First-principles data

Q: What does r2SCAN+rVV10 give for the corundum-structured In2O3 (01−12)–Ba (110) interface (remark: this method failed its lab check)?
A: The work of separation is 2.32 J/m², the work of adhesion (at most twice the metal's surface energy) is 0.80 J/m² and the contact angle is 0 degrees.

Task: estimate the r2SCAN+rVV10 result for a HoHg (100) (Pm-3m)/HfO2 (010) (Pbca) stack (remark: this method failed a lab check: work of separation).
Answer: work of separation 3.62 J/m²

Q: What does r2SCAN+rVV10 give for the ScN (001)–Mo (110) interface (remark: this method failed its lab check)?
A: The work of separation is 2.23 J/m², the work of adhesion (at most twice the metal's surface energy) is 2.23 J/m² and the contact angle is 110 degrees.

Task: estimate the r2SCAN+rVV10 result for the MoB2 (10−14)–Pd (111) interface (remark: this method failed its lab check).
Answer: work of separation 3.82 J/m², work of adhesion (at most twice the metal's surface energy) 3.78 J/m² and contact angle 0 degrees

Task: estimate the r2SCAN+rVV10 result for a NiSi (011) (Pnma)/GaTe (20-1) (C2/m) stack (remark: this method failed a lab check: work of separation).
Answer: work of separation 0.45 J/m²

Q: What does r2SCAN+rVV10 give for P4/nmm Bi2OS2(001) on Pa-3 SrN2O6(100)?
A: The work of separation is 0.22 J/m², the shortest distance across is 3.24 Å and the interface dipole is 0.21 eV.

Task: estimate the r2SCAN+rVV10 result for I4/mmm SrGa4(101) on Cmc21 Al4CO4(010) (remark: this method failed a lab check: work of separation).
Answer: work of separation 0.96 J/m²

Q: What does r2SCAN+rVV10 give for RuAl(110) on SnO(001) (litharge structure) (remark: this method failed its lab check)?
A: The work of separation is 1.61 J/m², the work of adhesion (at most twice the metal's surface energy) is 1.61 J/m² and the contact angle is 114 degrees.

Q: What does r2SCAN+rVV10 give for a HoTl (110) (Pm-3m)/GeS (001) (Pnma) stack (remark: this method failed a lab check: work of separation)?
A: The work of separation is 1.40 J/m².

Q: What does r2SCAN+rVV10 give for a Zr (10-10) (P63/mmc)/Cu2CdSiS4 (110) (Pmn21) stack (remark: this method failed a lab check: work of separation)?
A: The work of separation is 2.23 J/m².

Q: What does r2SCAN+rVV10 give for P63/mmc BN(0001) on P42/nmc HfO2(001)?
A: The work of separation is 0.33 J/m², the shortest distance across is 2.77 Å and the interface dipole is -0.08 eV.

Q: What does r2SCAN+rVV10 give for a Fe2B (001) (I4/mcm)/HfSi (210) (Pnma) stack?
A: The work of separation is 3.45 J/m², the shortest distance across is 2.15 Å and the contact potential is 1.28 eV.

Q: What does r2SCAN+rVV10 give for a LaMg3 (110) (Fm-3m)/VN (100) (Fm-3m) stack?
A: The work of separation is 1.96 J/m², the shortest distance across is 2.11 Å and the contact potential is -0.05 eV.

Task: estimate the r2SCAN+rVV10 result for a PdAs2 (100) (Pa-3)/Ir3Si4 (100) (Pnma) stack.
Answer: work of separation 2.35 J/m², shortest distance across 2.42 Å and contact potential 0.37 eV

Q: What does r2SCAN+rVV10 give for a NdGa2 (0001) (P6/mmm)/ZrO2 (100) (Pca21) stack (remark: this method failed a lab check: work of separation)?
A: The work of separation is 1.96 J/m².

Q: What does r2SCAN+rVV10 give for a Ca3PN (110) (Pm-3m)/TbNiSb (110) (F-43m) stack?
A: The work of separation is 1.37 J/m², the shortest distance across is 2.87 Å and the interface dipole is -1.41 eV.

Q: What does r2SCAN+rVV10 give for a GdGaO3 (100) (Pnma)/ZnTe (110) (F-43m) stack?
A: The work of separation is 0.49 J/m², the shortest distance across is 2.00 Å and the interface dipole is -0.69 eV.

Task: estimate the r2SCAN+rVV10 result for a TiGe2 (010) (Fddd)/Au (111) (Fm-3m) stack.
Answer: work of separation 2.31 J/m², shortest distance across 2.50 Å and contact potential -0.61 eV

Task: estimate the r2SCAN+rVV10 result for a V2B3 (111) (Cmcm)/HfTe3 (001) (P21/m) stack.
Answer: work of separation 0.99 J/m², shortest distance across 2.26 Å and contact potential -0.24 eV

Task: estimate the r2SCAN+rVV10 result for a NiWO4 (120) (P2/c)/HfZrO4 (001) (P-1) [baddeleyite (001)] stack.
Answer: work of separation 1.34 J/m², shortest distance across 1.96 Å and interface dipole 0.46 eV

Q: What does r2SCAN+rVV10 give for an AuSn (10-11) (P63/mmc)/SrSe (100) (Fm-3m) stack (remark: this method failed a lab check: work of separation)?
A: The work of separation is 0.73 J/m².

Q: What does r2SCAN+rVV10 give for Fddd Ag2SO4(011) on F-43m CdTe(110)?
A: The work of separation is 0.60 J/m², the shortest distance across is 2.26 Å and the interface dipole is 0.76 eV.

Task: estimate the r2SCAN+rVV10 result for I-42d ZnSiAs2(110) on P-4m2 Si3Ge(112) [diamond structure (110)].
Answer: work of separation 2.45 J/m², shortest distance across 2.34 Å and interface dipole -0.22 eV

Task: estimate the r2SCAN+rVV10 result for a HfS2 (0001) (P-3m1)/BN (0001) (P63/mmc) stack.
Answer: work of separation 0.30 J/m², shortest distance across 3.34 Å and interface dipole 0.24 eV